Compound  Case  Method  Remark  Result
a-SiO₂ with an OH site density of 4.1 sites/nm²  Si(NCO)4 adsorbed on a full inhibitor layer of (dimethylamino)trimethylsilane (bound by SiMe3(NMe2) + H* → SiC3H9* + C2H7N; 2.8 per nm²), lateral cell area 1.45 nm², under 10 Pa of gas  transition-state theory on r2SCAN+rVV10  not checked against measurements; one patch of a glass that a learned potential made; the slab has a lower form; with estimated vibrations  log10 of the fractional coverage of physisorbed or chemisorbed intact molecules in equilibrium with the gas at 250 °C, not counting reactions -7.0
amorphous Si3N4 with 4.3 NH2 and 4.3 NH per nm²  tetrakis(dimethylamido)hafnium adsorbed on a full inhibitor layer of phenol (bound by phenol → C6H5O* + H*; 1.7 per nm²), less one molecule per cell,, 1.16 nm² cell, gas at 10 Pa  transition-state theory on optB88-vdW//r2SCAN+rVV10  not checked against measurements; one patch of a glass that a learned potential made; the slab has a lower form; with estimated vibrations  log10 of the fractional coverage of physisorbed or chemisorbed intact molecules in equilibrium with the gas at 250 °C, not counting reactions -6.3
bare TiN(100)  reaction [C2F3O2]* + Mo(CO)6 → [C2F3O2]Mo(CO)5* + CO at a full inhibitor layer of CF3COOH (bound by CF3COOH → C2O2F3* + ½ H2; 5.6 per nm²), less one molecule per cell,, 1.78 nm² cell, gas at 10 Pa  transition-state theory on r2SCAN+rVV10  not checked against measurements; from a constrained structure, not a true saddle; the final products' energy is unknown; with estimated vibrations  log₁₀ of the net reaction rate per surface site (s⁻¹) at 150 °C, side reactions ignored -49.9; log₁₀ of the net reaction rate per surface site (s⁻¹) at 250 °C, side reactions ignored -40.7; log₁₀ of the net reaction rate per surface site (s⁻¹) at 350 °C, side reactions ignored -34.5
Cu2O(100) with 5.6 bridging OH per nm² (a model of copper's native oxide), carrying the product of O-H* + RuCpEt(CO)2 → O-RuEt(CO)2* + CpH  reaction RuEt(CO)2* + H2 → RuH(CO)2* + C2H6, 1.43 nm² surface unit cell  rev-vdW-DF2//r2SCAN+rVV10  not checked against measurements; a higher saddle may lie on the way; the path was followed in a higher electronic state; the precursor's own reaction is doubtful  reaction barrier from the adsorbed state 1.11 eV; E_TS − E(separated reactants) 1.05 eV
Ge(100)-(2×1) with H-Ge-Ge-H surface dimers (one H per dimer atom)  reaction Ge-H* + MoCl5 → Ge-Cl* + MoHCl4, 1.28 nm² surface unit cell  optB88-vdW//r2SCAN+rVV10  not checked against measurements  energy change of reaction from isolated reactants to adsorbed products -0.88 eV; reaction energy between isolated reactants and isolated products -0.05 eV; desorption energy of the gaseous by-product 0.84 eV
wurtzite CoO(0001) with 5.7 bridging OH per nm² (a model of cobalt's native oxide)  reaction Ru(tmm)(CO)3 → C7H5O3Ru* + H* (by C-H scission, and then H2O leaves to the gas; Ru(tmm)(CO)3 = tricarbonyl(trimethylenemethane)ruthenium) at a full inhibitor layer of butylphosphonic acid (bound by BuPO3H2 → PC4H10O3* + H*; 2.8 per nm²), less one molecule per cell,, 1.40 nm² cell, gas at 10 Pa  transition-state theory on rev-vdW-DF2//r2SCAN+rVV10  not checked against measurements; from a constrained structure, not a true saddle; the highest top is that of the by-product's leaving; the true top may be higher; this method nearly closes the oxide's gap; with estimated vibrations  log10 of the forward rate constant from the adsorbed state (s⁻¹) at 250 °C -5.6
clean (0001) facet of Ru  reaction NiCp2 → C10H9Ni* + H* (by C-H scission; NiCp2 = bis(cyclopentadienyl)nickel) at a full inhibitor layer of aniline (bound by aniline → C6H6N* + ½ H2; 1.9 per nm²), less one molecule per cell,, lateral cell area 1.57 nm², under 10 Pa of gas  transition-state theory on rev-vdW-DF2//r2SCAN+rVV10  not checked against measurements; a higher saddle may lie on the way; with estimated vibrations  Arrhenius E_a of the reaction from the adsorbed state at 250 °C 0.32 eV; log10 of the forward rate constant from the adsorbed state (s⁻¹) at 250 °C 10.0; log10 of the back-reaction rate constant in s⁻¹ at 250 °C 7.0; log10 of the probability of reaction per gas-surface collision at 250 °C 0.0
bare Cu(100)  reaction Ru(tmm)(CO)3 → Ru(tmm)(CO)2* + CO* (Ru(tmm)(CO)3 = tricarbonyl(trimethylenemethane)ruthenium) at a full inhibitor layer of (dimethylamino)trimethylsilane (bound by SiMe3(NMe2) → SiC5H14N* + ½ H2; 2.0 per nm²), 1.01 nm² cell  rev-vdW-DF2//r2SCAN+rVV10  not checked against measurements  E_TS − E(separated reactants) 1.39 eV; reaction barrier from the adsorbed state 1.87 eV; shift of the transition-state energy by the inhibitor, inhibited less uninhibited surface, each at its best site 1.89 eV; energy change of reaction from isolated reactants to adsorbed products 0.80 eV